Calculated properties

Q: What does DFT (PBEsol) give for AlLiPF in P63mc?
A: The mean electron effective mass is 0.14 m_e.